First-principles data

crystal & space group & theory & result \\
\hline
tetragonal VZr$_{2}$HfS$_{8}$ & P-4m2, No. 115 & PBE & cell volume per atom 20 Å3/atom \\
orthorhombic PtCoFe$_{2}$ & Immm, No. 71 & EAM (force field) & incompressibility 247 GPa \\
tetragonal WZrN$_{2}$ & P4/mmm, No. 123 & PBEsol & cell volume per atom 11 Å3/atom \\
tetragonal AsGa$_{2}$AlP$_{4}$ & P-4m2, No. 115 & PBEsol & cell volume per atom 21 Å3/atom \\